{"compound": "orthorhombic Co2Ni3Al3", "space_group": "Amm2, No. 38", "method": "PBEsol", "volume [Å³/atom]": 11}
{"compound": "Ba2LaCoO6", "space_group": "Fm-3m", "system": "+2% biaxial strain in the (001) plane", "method": "GAM", "remark": "doubtful: this method may have relaxed the cell to another structure than the given one", "net magnetization [Bohr magnetons per atom]": 0.2}